Experiment gives MoC (Fm-3m) a density of 9.15 g/cm³ (fcc) and a = 4.26 Å (B1). LDA predicts that cubic MoC (Fm-3m) has a density of 8.916 g/cm³, a mean distance to the nearest neighbour of 2.158 Å, a lattice constant a of 4.316 Å and a mean distance from the Mo site to its 6 nearest neighbours of 2.158 Å.
PBE gives YGaO3 (R3c) a density of 5.849 g/cm³, a mean distance to the nearest neighbour of 2.021 Å, a lattice constant a of 5.450 Å, a lattice constant c of 13.68 Å and a mean distance from the Y site to its 6 nearest neighbours of 2.313 Å.
Measurements on Pd2Ge (Fe2P type, P-62m) find a density of 10.69 g/cm³ (X-ray density). PBEsol predicts that Pd2Ge (P6_3/mmc) has a density of 10.81 g/cm³, a mean distance to the nearest neighbour of 2.569 Å, a lattice constant a of 4.265 Å, a lattice constant c of 5.567 Å and a mean distance from the Pd site to its first shell of neighbours of 2.777 Å.
PBE predicts that TaNbGe2 (R-3m) has a density of 9.563 g/cm³, a mean distance to the nearest neighbour of 2.628 Å, a lattice constant a of 3.721 Å, a lattice constant c of 18.21 Å and a mean distance from the Ge site to its 6 nearest neighbours of 2.630 Å.
PBE gives SrMgH4 (P4/mmm) a density of 2.552 g/cm³, a mean distance to the nearest neighbour of 2.243 Å, a lattice constant a of 3.725 Å, a lattice constant c of 5.438 Å and a mean distance from the H site to its 9 nearest neighbours of 2.461 Å.
PBE gives CsTiOSe (Pmm2) a density of 4.154 g/cm³, a mean distance to the nearest neighbour of 2.348 Å, a lattice constant a of 3.610 Å, a lattice constant b of 4.366 Å, a lattice constant c of 6.994 Å and a mean distance from the Cs site to its 2 nearest neighbours of 3.006 Å.
rVV10 gives Pb2Ge2Se3Te3 (Cm) a density of 6.611 g/cm³, a mean distance to the nearest neighbour of 2.830 Å, a lattice constant a of 19.62 Å, a lattice constant b of 4.194 Å, a lattice constant c of 7.416 Å and a β of the conventional cell of 103.9 °.
PBE predicts that ZrMoTi2O8 (C222) has a density of 4.453 g/cm³, a mean distance to the nearest neighbour of 1.996 Å, a lattice constant a of 5.547 Å, a lattice constant b of 9.969 Å, a lattice constant c of 5.542 Å and a mean distance from the Mo site to its 6 nearest neighbours of 2.003 Å.
PBEsol gives InGaAlP3 (Imm2) a density of 3.861 g/cm³, a mean distance to the nearest neighbour of 2.396 Å, a lattice constant a of 3.945 Å, a lattice constant b of 3.953 Å, a lattice constant c of 16.80 Å and a mean distance from the P site to its 4 nearest neighbours of 2.422 Å.
PBE gives TaNbHf3Mn (R3m) a density of 12.47 g/cm³, a mean distance to the nearest neighbour of 2.591 Å, a lattice constant a of 5.883 Å, a lattice constant c of 11.52 Å and a mean distance from the Hf site to its 6 nearest neighbours of 2.816 Å.
PBE predicts that RbLiNb2O6 (R32) has a density of 4.891 g/cm³, a mean distance to the nearest neighbour of 2.126 Å, a lattice constant a of 5.618 Å, a lattice constant c of 13.95 Å and a mean distance from the Rb site to its 12 nearest neighbours of 2.831 Å.
PBE gives TiNbO4 (Cmmm) a density of 4.992 g/cm³, a mean distance to the nearest neighbour of 2.004 Å, a lattice constant a of 6.685 Å, a lattice constant b of 6.826 Å, a lattice constant c of 2.986 Å and a mean distance from the Ti site to its 6 nearest neighbours of 1.997 Å.